Computed values

HSE predicts that a tungsten vacancy (VW) in N4 Sr3 W1 [Pmn2₁] has a (+/0) CTL above the VBM of 1.92 eV, a (+/0) CTL below the CBM of 1.21 eV, a (0/−) CTL above the VBM of 2.41 eV and a (0/−) CTL below the CBM of 0.72 eV. r2SCAN with HSE06 band edges gives phosphorus incorporated on the sulfur sublattice (PS) in S2 Sn1 [Fd3̄m] (remark: further charges may be stable) a (3+/0) CTL above the VBM of 1.07 eV, a (3+/0) CTL below the CBM of 1.00 eV, a (0/−) CTL above the VBM of 1.22 eV and a (0/−) CTL below the CBM of 0.86 eV. r2SCAN+rVV10 predicts that the (101̄0) La1 Pd1 Sb1 surface [P6₃/mmc] (top layer half a plane of La, then PdSb) has a mean in-plane tensile surface stress of -0.4 N/m. r²SCAN predicts that an isolated Mn solute atom in ordered Hf₀.₅Ti₀.₅N [P4/mmm] (remark: it replaces Ti) has an enthalpy of solution at saturation of 0.03 eV, a solute relaxation volume of 1.7 Å³ per solute atom and a magnetic moment of the solute atom of 3.9 μB. r2SCAN with HSE06 band edges predicts that tungsten incorporated on the antimony sublattice (WSb) in enargite-type Cu₃SbS₄ (in the growth environment that most promotes this defect) (remark: further charges may be stable) has a formation energy E_f of the defect with charge -1 for a Fermi level at the top of the valence band of 1.56 eV. r2SCAN+rVV10 with HSE06 band edges predicts that F on Se's site in WSeS [P-6m2] (in the growth that favours it most) (remark: further charges may be stable) has a formation energy (EF = Eg/2) of 1.37 eV. HSE gives promethium incorporated on the silver sublattice (PmAg) in Ag1 In1 Se1 Te1 [Cc] (remark: further charges may be stable; 4f levels left out) a (2+/+) CTL above the VBM of 0.88 eV, a (2+/+) CTL below the CBM of 0.04 eV, a (+/0) CTL above the VBM of 0.91 eV and a (+/0) CTL below the CBM of 0.01 eV. r²SCAN gives the (110) skutterudite IrP₃ surface (top layer P, then 2 P) an E_vac − EF of 5.0 eV.